## Cl-terminated Si(001)-(2×1) except at the reaction site, reaction SiH4(g) → SiH3* + H* (dissociative adsorption) at the two atoms of one dimer (bare Si and bare Si), surface cell area 2.36 nm²
r²SCAN+rVV10 results
length of the new Si-Si bond in the product: 2.36 Å
length of the new H-Si bond in the product: 1.49 Å